Q: What does DD-PBE0 on HSE06 geometries give for the vacancy–Al complex (VGa–AlGa) in indium gallium zinc oxide (P2/m) (Ga and Zn ordered in rows, charge -2, spin 1/2, about Cs symmetry, nucleus: Zn with 5 O at 1.99 to 2.08 Å, 2.08 Å from the atom with the most spin, mean of 2 alike) (remark: the sign means little, as η is near 1)?
A: The quadrupole coupling eQVzz/h of ⁶⁷Zn is -20.6 MHz.

Task: estimate the DFT-HSE06 result for Ag substituting for Zn (AgZn) in zinc(II) oxide (charge 0, spin 1/2, about C3v symmetry, nucleus: Zn with 4 O at 1.95 to 1.98 Å, 3.23 Å from the atom with the most spin, mean of 3 alike).
Answer: quadrupole coupling eQVzz/h of ⁶⁷Zn 2.96 MHz, field-gradient asymmetry η 0.03, net spin on the atom (in its Voronoi cell) 0.003 electrons, net s spin on the atom (in its PAW sphere) -0.001 electrons and net d spin on the atom (in its PAW sphere) 0.003 electrons

Q: What does r²SCAN on HSE06 geometries give for Zn on Si's site next to interstitial Fe in diamond cubic Si (Fd-3m) (charge 0, spin 2, about Cs symmetry, nucleus: Zn with 4 Si at 2.29 to 2.48 Å and 1 Fe at 2.41 Å, part of the defect, 2.41 Å from the atom with the most spin)?
A: The quadrupole coupling eQVzz/h of ⁶⁷Zn is -31.9 MHz and the net spin on the atom (in its Voronoi cell) is 0.101 electrons.